Computed values

Compound & Case & Method & Highest normal-mode frequency (harmonic) [cm⁻¹] \\
\hline
aqueous [Sn(C$_2$H$_4$NO$_2$)(OH)$_5$]²⁻ ion & octahedral, singlet, ligand bound by 1 amine N; ligand, in any protonation state: glycinate & B3LYP-D4/C-PCM with no outer waters & 3804 \\
water-solvated [Sn(H$_2$PO$_4$)$_2$(OH)$_2$(H$_2$O)$_2$] complex & octahedral, singlet, ligand bound by 2 phosphoryl O, protonated at phosphoryl O ×4; ligand, in any protonation state: phosphate & B3LYP-D4/C-PCM with no outer waters & 3781 \\
water-solvated [TiCl$_2$(OH)(H$_2$O)$_3$] complex & octahedral, doublet & B3LYP-D4/C-PCM with no outer waters & 3824 \\
[RuBr(H$_2$O)$_5$]+ in water & octahedral, singlet & B3LYP-D4/C-PCM with no outer waters & 3806 \\
[Ga(C$_2$H$_8$N$_2$)$_3$]³⁺(aq) & octahedral, singlet, ligand bound by 6 amine N; ligand, in any protonation state: ethylenediamine & B3LYP-D4/C-PCM with no outer waters & 3533 \\
water-solvated [In(C$_2$H$_3$O$_2$)$_3$(H$_2$O)$_3$] complex & octahedral, singlet, ligand bound by 3 carboxyl O; ligand, in any protonation state: acetate & B3LYP-D4/C-PCM with no outer waters & 3777 \\
water-solvated [NbO(C$_2$H$_3$O$_2$)(OH)$_2$(H$_2$O)$_2$] complex & distorted octahedral, singlet, ligand bound by 1 carboxyl O; ligand, in any protonation state: acetate & B3LYP-D4/C-PCM with no outer waters & 3831 \\
aqueous [Pb(C2HO4)(H2O)2]⁺ & distorted seesaw, singlet, ligand bound by 2 carboxyl O, protonated at carboxyl O; ligand, in any protonation state: oxalate & B3LYP-D4/C-PCM with no outer waters & 3819 \\
aqueous [Cu(C$_{10}$H$_{13}$N$_2$O$_8$)(H$_2$O)]²⁻ ion & distorted tetrahedral, singlet, ligand bound by 1 amine N and 2 carboxyl O, protonated at amine N; ligand, in any protonation state: ethylenediaminetetraacetate & B3LYP-D4/C-PCM with no outer waters & 3384 \\
[Cu(NH$_3$)$_3$(H$_2$O)$_3$]³⁺(aq) & octahedral, singlet & B3LYP-D4/C-PCM with no outer waters & 3838 \\
[Ce(C$_2$H$_3$O$_3$)(H$_2$O)$_7$]²⁺ in aqueous solution & dodecahedral, doublet, ligand bound by 1 carboxyl O, protonated at alcohol O; ligand, in any protonation state: glycolate & B3LYP-D4/C-PCM with no outer waters & 3838 \\
[Bi(C$_3$H$_4$N$_2$)$_2$(H$_2$O)$_6$]³⁺(aq) & distorted dodecahedral, singlet, ligand bound by 2 ring N, protonated at ring N ×2; ligand, in any protonation state: pyrazole & B3LYP-D4/C-PCM with no outer waters & 3833 \\
aqueous [TiF(OH)4]²⁻ & trigonal bipyramidal, doublet & B3LYP-D4/C-PCM with no outer waters & 3815 \\
aqueous [WOF$_3$(OH)(H$_2$O)]⁻ ion & distorted octahedral, doublet & B3LYP-D4/C-PCM with no outer waters & 3829 \\
aqueous [Zn(C$_{10}$H$_{13}$N$_2$O$_8$)]⁻ ion & distorted octahedral, singlet, ligand bound by 2 amine N and 4 carboxyl O, protonated at carboxyl O; ligand, in any protonation state: ethylenediaminetetraacetate & B3LYP-D4/C-PCM with no outer waters & 3688 \\
[NiF(H$_2$O)$_5$]²⁺ in aqueous solution & octahedral, doublet & B3LYP-D4/C-PCM with no outer waters & 3786 \\
aqueous [Cd(C$_2$H$_5$O$_7$P$_2$)(H$_2$O)$_4$]⁻ ion & octahedral, singlet, ligand bound by 2 phosphoryl O, protonated at alcohol O and phosphoryl O; ligand, in any protonation state: 1-hydroxyethane-1,1-diphosphonate & B3LYP-D4/C-PCM with no outer waters & 3828 \\
aqueous [Pd(C$_2$O$_4$)(OH)(H$_2$O)]⁻ ion & square planar, singlet, ligand bound by 2 carboxyl O; ligand, in any protonation state: oxalate & B3LYP-D4/C-PCM with no outer waters & 3791 \\
aqueous [Pt(SO4)(OH)2(H2O)3] & octahedral, singlet, ligand bound by 1 sulfuryl O; ligand, in any protonation state: sulfate & B3LYP-D4/C-PCM with no outer waters & 3749 \\
[Fe(C$_6$H$_{12}$NO$_4$)(H$_2$O)$_2$]²⁺ in aqueous solution & distorted octahedral, sextet, ligand bound by 2 alcohol OH, 1 amine N and 1 carboxyl O, protonated at coordinated alcohol O ×2; ligand, in any protonation state: bicinate & B3LYP-D4/C-PCM with no outer waters & 3817 \\
[Cd(C$_3$H$_4$N$_2$)$_2$(H$_2$O)$_4$]²⁺ in aqueous solution & octahedral, singlet, ligand bound by 2 ring N, protonated at ring N ×2; ligand, in any protonation state: pyrazole & B3LYP-D4/C-PCM with no outer waters & 3833 \\
[Ru(C$_2$O$_4$)$_3$]3− in water & octahedral, doublet, ligand bound by 6 carboxyl O; ligand, in any protonation state: oxalate & B3LYP-D4/C-PCM with no outer waters & 1712 \\
[Au(C$_2$H$_4$NO$_2$)$_2$]+ in water & square planar, singlet, ligand bound by 2 amine N and 2 carboxyl O; ligand, in any protonation state: glycinate & B3LYP-D4/C-PCM with no outer waters & 3508 \\
[Ir(C$_2$H$_3$N$_3$)(OH)(H$_2$O)$_4$]²⁺ in aqueous solution & octahedral, singlet, ligand bound by 1 ring N, protonated at ring N; ligand, in any protonation state: 1,2,4-triazole & B3LYP-D4/C-PCM with no outer waters & 3785 \\